First-principles data

[r²SCAN+SOC] In3Ir2Mg3Pt (space group P-62m), neutral N interstitial (N_i), 27-atom cell, μi = μi(pure element) (remark: doubtful: it includes the strain energy of another functional's geometry): defect formation enthalpy ΔHf = 1.09 eV
[DFT-r2SCAN] Au4GeP10 (space group R3m), neutral antisite P on the Au sublattice (P_Au) (4-fold site), 30-atom cell, μi = μi(pure element): defect formation enthalpy ΔHf = 3.46 eV
[DFT-HSE06] S2SnSr (space group Pmn2_1), neutral Sn-site vacancy (V_Sn), 32-atom cell, μi = μi(pure element): defect formation enthalpy ΔHf = 0.47 eV
[DFT-r2SCAN] GaN6Sc2Y3 (space group Cm), neutral antisite Sc on the Y sublattice (Sc_Y) (site 2 of 3), 36-atom cell, μi = μi(pure element): defect formation enthalpy ΔHf = -0.20 eV